DFT results

According to r2SCAN+rVV10//rev-vdW-DF2, the reaction CH3CH2OH* → CH2CH2OH* + H* on Ru(0001) precovered with 1.9 (EtCp) per nm² (1.59 nm² cell) (remark: the same calculation in rev-vdW-DF2 missed its lab check on clean surfaces' barriers) has an activation barrier from the adsorbed reactant of 0.84 eV and a reverse activation barrier from the separately adsorbed products of 1.13 eV. At the r2SCAN+rVV10//rev-vdW-DF2 level, the loss of one Cl atom from adsorbed MoCl2 to the Mo(321) surface, leaving MoCl* and Cl* (remark: the same calculation in rev-vdW-DF2 missed its lab check) shows an activation barrier from the adsorbed reactant of 0.12 eV.